DFT results

r²SCAN+rVV10 with HSE06 band edges predicts that Fm-3m NaI(100) on Fm-3m PbSe(100) has a valence offset (film less substrate) of -1.83 eV and a conduction offset (film less substrate) of 2.33 eV.
r²SCAN+rVV10 with HSE06 band edges gives cubic lead sulfide (110)/cubic indium phosphide (110), lattice match 2 a valence offset (film less substrate) of 0.312 eV and a conduction offset (film less substrate) of -0.627 eV.
r²SCAN+rVV10 with HSE06 band edges predicts that cubic strontium titanate (110)/orthorhombic perovskite barium titanate (010), lattice match 2 has a valence offset (film less substrate) of 0.0529 eV and a conduction offset (film less substrate) of -0.127 eV. When the interface of SrTiO3 with BaTiO3 is measured, the valence band offset is 0 eV (in size).
r²SCAN+rVV10 with HSE06 band edges gives monoclinic lanthanum oxyorthosilicate (010)/cubic zinc telluride (110) a valence offset (film less substrate) of -2.11 eV and a conduction offset (film less substrate) of 2.10 eV.